Relaxed structures from a DFT study of an ordered alloy with S on 1 of 16 Ge sites in Ge (Fd-3m); neutral Ge15S cell of symmetry F-43m, in shear on (111) along [11-2]

They can include metastable forms, forms that only their symmetry keeps from distorting, and reference structures, such as a clean host or a free molecule. Many lattices were held, and may come from another functional.

The crystal with its guest (Ge15S), relaxed in RPBE with its shear strain held at 24.5% and its other strains free:
{"group": "Cm", "cell": {"a": 13.671, "b": 8.32, "c": 9.258, "beta": 131.8}, "sites": [["Ge", "2a", 0.375, 0.5, 0.1348], ["Ge", "2a", 0.3816, 0, 0.1334], ["Ge", "2a", 0.3819, 0.5, 0.6117], ["Ge", "2a", 0.3842, 0, 0.633], ["Ge", "2a", 0.4912, 0, 0.9921], ["Ge", "2a", 0.4966, 0, 0.495], ["Ge", "2a", 0.4969, 0.5, 0.4893], ["Ge", "4b", 0.1306, 0.249, 0.1352], ["Ge", "4b", 0.1319, 0.2497, 0.6301], ["Ge", "4b", 0.2418, 0.245, 0.9898], ["Ge", "4b", 0.2485, 0.2487, 0.4999], ["S", "2a", 0.4868, 0.5, 0.0009]]}

The crystal with its guest (Ge15S), relaxed in RPBE with its shear strain held at 28% and its other strains free:
{"group": "Cm", "cell": {"a": 13.611, "b": 8.325, "c": 9.397, "beta": 132.86}, "sites": [["Ge", "2a", 0.3698, 0.5, 0.1282], ["Ge", "2a", 0.3818, 0, 0.1328], ["Ge", "2a", 0.3876, 0, 0.6368], ["Ge", "2a", 0.3897, 0.5, 0.6175], ["Ge", "2a", 0.4905, 0, 0.9927], ["Ge", "2a", 0.4942, 0.5, 0.4813], ["Ge", "2a", 0.4957, 0, 0.4928], ["Ge", "4b", 0.132, 0.2476, 0.1393], ["Ge", "4b", 0.1328, 0.2487, 0.628], ["Ge", "4b", 0.2363, 0.2426, 0.984], ["Ge", "4b", 0.2517, 0.2506, 0.503], ["S", "2a", 0.4853, 0.5, 0.0093]]}

The crystal with its guest (Ge15S), relaxed in RPBE with its shear strain held at 31.5% and its other strains free:
{"group": "Cm", "cell": {"a": 13.519, "b": 8.281, "c": 9.522, "beta": 133.85}, "sites": [["Ge", "2a", 0.3525, 0.5, 0.1116], ["Ge", "2a", 0.3814, 0, 0.1311], ["Ge", "2a", 0.3931, 0, 0.6439], ["Ge", "2a", 0.4147, 0.5, 0.6444], ["Ge", "2a", 0.4865, 0.5, 0.4641], ["Ge", "2a", 0.492, 0, 0.9966], ["Ge", "2a", 0.4952, 0, 0.4893], ["Ge", "4b", 0.1328, 0.2457, 0.6202], ["Ge", "4b", 0.1344, 0.2434, 0.1473], ["Ge", "4b", 0.2226, 0.2347, 0.9686], ["Ge", "4b", 0.2611, 0.2566, 0.5111], ["S", "2a", 0.4828, 0.5, 0.0246]]}

The crystal with its guest (Ge15S), relaxed in RPBE with its shear strain held at 29.75% and its other strains free:
{"group": "Cm", "cell": {"a": 13.582, "b": 8.32, "c": 9.468, "beta": 133.36}, "sites": [["Ge", "2a", 0.3637, 0.5, 0.122], ["Ge", "2a", 0.3817, 0, 0.1322], ["Ge", "2a", 0.3904, 0, 0.6401], ["Ge", "2a", 0.3972, 0.5, 0.6242], ["Ge", "2a", 0.4911, 0, 0.9945], ["Ge", "2a", 0.4917, 0.5, 0.4746], ["Ge", "2a", 0.4957, 0, 0.4917], ["Ge", "4b", 0.1328, 0.246, 0.1423], ["Ge", "4b", 0.1332, 0.2476, 0.6257], ["Ge", "4b", 0.2313, 0.2399, 0.9786], ["Ge", "4b", 0.2549, 0.2522, 0.5059], ["S", "2a", 0.4841, 0.5, 0.0157]]}

The crystal with its guest (Ge15S), relaxed in RPBE with its shear strain held at 26.5% and its other strains free:
{"group": "Cm", "cell": {"a": 13.639, "b": 8.326, "c": 9.341, "beta": 132.38}, "sites": [["Ge", "2a", 0.3726, 0.5, 0.1314], ["Ge", "2a", 0.3818, 0, 0.1332], ["Ge", "2a", 0.3844, 0.5, 0.6119], ["Ge", "2a", 0.3865, 0, 0.6356], ["Ge", "2a", 0.4912, 0, 0.9929], ["Ge", "2a", 0.4956, 0.5, 0.485], ["Ge", "2a", 0.4962, 0, 0.4939], ["Ge", "4b", 0.1314, 0.248, 0.1375], ["Ge", "4b", 0.1325, 0.2492, 0.6294], ["Ge", "4b", 0.239, 0.2438, 0.987], ["Ge", "4b", 0.2499, 0.2492, 0.5013], ["S", "2a", 0.486, 0.5, 0.0058]]}
